Calculated properties

SOGGA11 predicts that YAuP2 (I-4m2) has a heat of formation of -0.84 eV/atom.